Calculated properties

Task: estimate the optB88-vdW//rev-vdW-DF2 result for the reaction N2H4* → NH2NH* + H* on Ru(10-15) precovered with 0.6 p-cymene per nm² (1.69 nm² cell, cymene: p-cymene) (remark: the same calculation in rev-vdW-DF2 missed its lab check on clean surfaces' barriers; the search may have missed a lower arrangement of the layer; the clean surface's cell may differ in width).
Answer: ΔΔE_TS (covered − clean, each vs. gas phase) 0.06 eV

Task: estimate the rev-vdW-DF2 result for the reaction Mo(CH2CHCH2)Cp(CO)2* → MoCp(CO)2* + CH2CHCH2* on Mo(321) precovered with 10.8 H per nm² (1.67 nm² of surface per periodic cell) (remark: this method missed its lab check on clean surfaces' barriers; the clean surface was searched harder than the layer; the clean surface's value is doubtful; it binds differently on the clean surface).
Answer: ΔΔE_TS (covered − clean, each vs. gas phase) 2.66 eV

Q: What does optB88-vdW//rev-vdW-DF2 give for the elementary step CH3OH* → CH2OH* + H* on EtCp-covered Rh(111) (1.9 EtCp nm⁻²) (1.57 nm² of surface per periodic cell) (remark: the same calculation in rev-vdW-DF2 missed its lab check on clean surfaces' barriers; it binds differently on the clean surface; the clean surface's cell may differ in width)?
A: The ΔΔE_TS (covered − clean, each vs. gas phase) is 0.24 eV.

Task: estimate the RPBE//rev-vdW-DF2 result for the surface reaction HCOOH(ads) → CHOH(ads) + O(ads) on Cp-covered Ir(111) (1.9 Cp nm⁻²) (1.61 nm² of surface per periodic cell) (remark: the layer has a lower arrangement that the search missed; the clean surface's cell may differ in width).
Answer: ΔΔE_TS (covered − clean, each vs. gas phase) 0.18 eV